DFT results

| Compound | Space group | System | Theory | Remark | Result |
|---|---|---|---|---|---|
| HfZrO4 | P-1 | interstitial Ag, an ordered alloy | DD-RSH-CAM | a lower state may be missing; the carriers may be the host's own; this method missed its lab check on levels | zero-phonon line energy E_ZPL for capture of an electron by the defect with charge +2 4.36 eV; lattice relaxation energy for electron capture by the +2 charge state 1.53 eV; ⟨ħω⟩ (e⁻ capture, initial q = +2) 63 meV; classical electron capture barrier for charge state +2 1.31 eV; emission maximum assuming radiative electron capture by a center of charge +2 2.83 eV; PL band width W(300 K) for electron capture by the +2 state 0.80 eV |
| InAl3As4 | P-43m | interstitial Ta, an ordered alloy | HSE06 | a lower state may be missing; this method missed its lab check on levels | E_ZPL (hole capture, initial charge +1) 1.13 eV; reorganization energy for hole capture by the q = +1 defect 0.17 eV; mean energy of the phonons coupled to hole capture by a centre of charge +1 32 meV; lower bound on the Huang–Rhys factor S for hole capture in charge state +1 5.4; classical NMP hole-capture barrier (initial charge state +1) 1.30 eV; free-to-bound emission peak (radiative hole capture, initial q = +1) 0.95 eV |